Simulation summary

compound; space group; case; functional; remark; result
ZrSnS₂Se₂; P2/m, no. 10; -; rev-vdW-DF2; -; computed bandgap energy 0.0 eV
ZnAsS; Pnma, no. 62; (0 1 0) surface plane, 3.7 Å film; DFT (LDA); -; electron affinity (EA) 4.2 eV
AlGa₅As₄Sb₂; P1, no. 1; -; r2SCAN+D3(BJ); doubtful: it includes the strain energy of another functional's geometry; enthalpy of mixing ΔH_mix from the Imm2 end members Al₃As₂Sb and Ga₃As₂Sb -0.496 meV/atom
SiC; Iba2, no. 45; -; DFT-r2SCAN; doubtful; mixing energy relative to Si and C in the Ia3̄ structure -40.43 meV/atom
In₃Ga₃Te₅Se; Pm, no. 6; -; DFT-PBE; -; E_f -0.3 eV atom⁻¹
GeBiSbTe4; R3m; sheet, 2 layers; rVV10; doubtful; E_vac − E_VBM 4.8 eV
WTiO₄; Cmmm, no. 65; -; DFT-PBEsol; -; density of states within about 0.2 eV of the Fermi energy 0.584 states/eV per atom
C15 SrAl₂; -; neutral vacancy on the Sr sublattice (V_{Sr}), 24-atom cell; LAK; -; density of states within about 0.4 eV of the Fermi energy 0.503 states/eV per atom
ZrTiTe₄; P2/m, no. 10; sheet, 1 layer; PBE+D3(BJ); doubtful; density of states within about 0.2 eV of the Fermi energy 0.346 states/eV per atom
red lead (Pb₃O₄); -; -; optB86b-vdW; -; electron effective mass m* 0.37 m_0
Ni₂MnGa; I4/mmm, no. 139; (1 0 0) surface plane, 7.5 Å film; DFT (LDA); -; "density of states within about 0.2 eV of the Fermi energy 0.721 states/eV per atom; near-EF spin polarization -8.64 %; max. atomic spin moment ms 4.177 μB"
TaTi; Pm3̄m, no. 221; -; EAM (force field); -; mixing energy relative to Ta and Ti in the Im3̄m structure 158.0 meV/atom
CoCu; P6₃/mmc, no. 194; (101̄0) surface plane, 6.5 Å film; DFT-PBEsol; -; total magnetic moment per atom 0.8 Bohr magnetons per atom
WNbS₂Se₂; P3m1, no. 156; substitutional Bi on the Nb site (Bi_{Nb}), 1 in 4; vdW-DF-cx; -; density of states within about 0.4 eV of the Fermi energy 0.267 states/eV per atom
HfSnS₃Se; Cm, no. 8; -; PBE+D3(BJ); -; "unit cell dimension a 13.21 Å; b-axis length 3.667 Å; c 6.447 Å; crystal density 5.664 g/cm³; nearest-neighbor distance averaged over all atoms 2.574 Å; β angle of the conventional unit cell 117.5 °"
SnSiGe₂; R3m, no. 160; substitutional B on the Si site (B_{Si}), 14.3% B; optB88-vdW; -; density of states within about 0.4 eV of the Fermi energy 0.126 states/eV per atom